Calculated properties

compound, symmetry, system, theory, remark, result
cadmium metatantalate, "P4₂/mnm, #136", -, SevenNet-l3i5 (machine-learned potential), -, lowest zone-centre optic mode frequency (negative when imaginary) 39.43 cm-1
BaCoFeAs₂, "I-4m2, #119", (001)-plane biaxial strain: +2%, PBEsol, -, computed VBM–CBM gap 0.00 eV
ordered WGe₀.₅Si₁.₅, "I4₁md, #109", -, PBEsol, doubtful, density of states N(E) averaged over approximately EF ± 0.4 eV 0.153 states/eV per atom
LuAg2FeO4, C2/m, -, SevenNet-0 (machine-learned potential), -, VRH shear modulus G 32.22 GPa; E_Hill 88.53 GPa; Hill-averaged Poisson ratio 0.374; polycrystalline longitudinal elastic wave velocity vl 4.656 km s⁻¹; polycrystalline transverse sound velocity 2.089 km s⁻¹; θD^el 288.6 K
fcc elemental antimony, -, -, PBE, doubtful, mean Fermi speed 13.38 10⁵ m/s
MgZnO2, R-3m, R-3m order with 12% unlike pairs, rigid-ion Morse (force field), -, mean atomic volume 9.3 Å3/atom
ordered Sc₀.₅In₀.₅N, "R-3m, #166", +1.2% uniaxial deformation along [1-100], PBE, -, lowest zone-centre optic mode frequency (negative when imaginary) 118.6 cm-1; average electronic part of the relative permittivity 9.302
PtPd2NiSi4, Pm, -1.6% biaxial strain in the (001) plane, PW91, -, density of states N(E) averaged over approximately EF ± 0.2 eV 0.297 states/eV per atom; strain energy 5.597 meV atom⁻¹; ⟨σ∥⟩ (tension positive) -3.624 GPa